Calculated properties

With r2SCAN, we obtain for monoclinic lead antimonate (No. 12) (remark: without LO-TO splitting) a highest phonon wavenumber at q = 0 (without LO–TO splitting) of 803 1/cm.

Calculations on BaPtZnGe2 (I-4m2) with PBEsol (remark: without LO-TO splitting) yield a highest phonon wavenumber at q = 0 (without LO–TO splitting) of 196 1/cm.

Calculations on LiRuIn2 (Fm-3m) with PBEsol (remark: without LO-TO splitting) yield a highest phonon wavenumber at q = 0 (without LO–TO splitting) of 347 1/cm.

Calculations on rhombohedral CdGaAsS (No. 160) with PET-OMAD-S (machine-learned potential) (remark: without LO-TO splitting) yield a highest phonon wavenumber at q = 0 (without LO–TO splitting) of 308 1/cm.

With HSE06, we obtain for NaGdSe2 (R-3m) (-1.6% biaxial strain in the (0001) plane) (remark: without LO-TO splitting) a highest phonon wavenumber at q = 0 (without LO–TO splitting) of 192 1/cm.

With PET-MAD-S 1.6+D3(BJ) (machine-learned potential), we obtain for tetragonal GaAsS4 (No. 82) (remark: without LO-TO splitting) a highest phonon wavenumber at q = 0 (without LO–TO splitting) of 409 1/cm.

With LDA, we obtain for tetragonal BeAgVO4 (No. 82) (remark: without LO-TO splitting) a highest phonon wavenumber at q = 0 (without LO–TO splitting) of 890 1/cm.

Calculations on tetragonal Rb2SnCl4Br2 (No. 139) with r2SCAN (remark: without LO-TO splitting) yield a highest phonon wavenumber at q = 0 (without LO–TO splitting) of 298 1/cm.

With r2SCAN, we obtain for tetragonal CuPN2 (No. 122) (ε_[001] = -3.6%, uniaxial) (remark: without LO-TO splitting) a highest phonon wavenumber at q = 0 (without LO–TO splitting) of 1036 1/cm.

Calculations on tetragonal platinum monoboride (No. 139) with SevenNet-l3i5 (machine-learned potential) (remark: without LO-TO splitting) yield a highest phonon wavenumber at q = 0 (without LO–TO splitting) of 956 1/cm.

With HSE06, we obtain for InAlS3 (Cc) (remark: without LO-TO splitting) a highest phonon wavenumber at q = 0 (without LO–TO splitting) of 499 1/cm.

Calculations on R-niobium pentoxide (ε_[010] = +2%, uniaxial) with PBEsol (remark: without LO-TO splitting) yield a highest phonon wavenumber at q = 0 (without LO–TO splitting) of 807 1/cm. Experiment gives unstrained Nb2O5 (N, C2/m) a highest zone-centre phonon of 995 cm⁻¹ (298 K).

With r2SCAN, we obtain for rhombohedral calcium nitride fluoride (No. 166) (remark: without LO-TO splitting) a highest phonon wavenumber at q = 0 (without LO–TO splitting) of 487 1/cm.

Calculations on tetragonal BaHf2As2 (No. 139) with PET-MAD-S 1.6 (machine-learned potential) (remark: without LO-TO splitting) yield a highest phonon wavenumber at q = 0 (without LO–TO splitting) of 192 1/cm.

Calculations on tetragonal TiCuAl2 (No. 123) (constrained to the ScCuAl2 lattice) with r2SCAN (remark: without LO-TO splitting) yield a highest phonon wavenumber at q = 0 (without LO–TO splitting) of 325 1/cm.

Calculations on triclinic BaAg2SiS3Se (No. 1) with HISS (remark: doubtful; without LO-TO splitting) yield a highest phonon wavenumber at q = 0 (without LO–TO splitting) of 540 1/cm.

With PBEsol, we obtain for tetragonal CdZnSe2 (No. 115) (-2% (001) biaxial strain) (remark: without LO-TO splitting) a highest phonon wavenumber at q = 0 (without LO–TO splitting) of 208 1/cm.

Calculations on wurtzite-derived Mg2SbN3 (ε_[001] = -2.4%, uniaxial) with PBEsol (remark: without LO-TO splitting) yield a highest phonon wavenumber at q = 0 (without LO–TO splitting) of 738 1/cm.

Calculations on monoclinic RbNaMgO2 (No. 15) (under 5 GPa) with PBEsol (remark: without LO-TO splitting) yield a highest phonon wavenumber at q = 0 (without LO–TO splitting) of 614 1/cm.

With PET-OMAD-S (machine-learned potential), we obtain for monoclinic Hg2Zn2STe2Se (No. 6) (remark: without LO-TO splitting) a highest phonon wavenumber at q = 0 (without LO–TO splitting) of 276 1/cm.

With GFN1-xTB (tight binding), we obtain for Pb4CdTe5 (R-3m) (remark: without LO-TO splitting) a highest phonon wavenumber at q = 0 (without LO–TO splitting) of 164 1/cm.

Calculations on MgTlO6Br (P312) (on the lattice of MgTlO6I) with MACE-MPA-0 (machine-learned potential) (remark: without LO-TO splitting) yield a highest phonon wavenumber at q = 0 (without LO–TO splitting) of 509 1/cm.

Calculations on cubic TaCuCo4 (No. 216) with PBEsol (remark: without LO-TO splitting) yield a highest phonon wavenumber at q = 0 (without LO–TO splitting) of 432 1/cm.

With r2SCAN, we obtain for monoclinic MgCd2ZnS4 (No. 6) (remark: without LO-TO splitting) a highest phonon wavenumber at q = 0 (without LO–TO splitting) of 338 1/cm.